Computed values

When H2Li2O in P4/nmm, tetragonal is calculated with rev-vdW-DF2, the calculated density is 0.99 g cm⁻³.
We ran r2SCAN on Ta2MoH2 in C2/c and found that its calculated density is 13.51 g cm⁻³, its decomposition energy (negative if stable) is 28 meV atom⁻¹, its energy of cohesion is 5.40 eV per atom and its DOS at EF is 0.29 per eV per atom.